With DFT-HSE06, we obtain for the (100) surface of Zr4RhGa (I422) (16.6 Å film) (remark: doubtful: it includes the strain energy of another functional's geometry) a surface energy σ of 1.9 J/m².

Calculations on the (110) surface of Ti3Cu2 (I4/mmm) (8.7 Å film) with DFT (LDA) yield a near-Fermi-level density of states (DOS, window half-width ≈ 0.2 eV) of 1.057 states/eV per atom.

With vdW-DF2, we obtain for Bi substituting for Mg in wolframite-type MgWO4 (P2/c) (1 in 4) a total spin magnetic moment of the cell of 1 Bohr magnetons and a largest local spin magnetic moment μ_spin of 0.314 Bohr magnetons.

With DFT-PBEsol, we obtain for the (100) surface of YNbSn (P4/nmm) (6.2 Å film) a surface energy σ of 1.6 J/m².

With MACE-MPA-0 (machine-learned potential), we obtain for GeNi4Zn3 (I4/mmm) a shear modulus (VRH average) of 51.73 GPa, a polycrystalline Young's modulus (Hill) of 138.8 GPa, a C11 of 210.8 GPa, a C12 of 86.82 GPa, a C13 of 136.7 GPa and a C33 of 167.9 GPa.

Calculations on Co4Mn2Pd2Pt (C2/m) with DFT-PBEsol yield a ΔEf of 0.1 eV/atom.

With DFT-PBEsol, we obtain for the AgCaF3(11-20) surface (R3c) (5.9 Å film) a computed energy gap of 2.6 eV.

Calculations on neutral V_Ag (5-fold site) in Ag3MnO8P2 (P-1) (42-atom cell, from the pure elements) with r2SCAN+rVV10 (remark: doubtful: it includes the strain energy of another functional's geometry) yield a formation energy of 0.9 eV.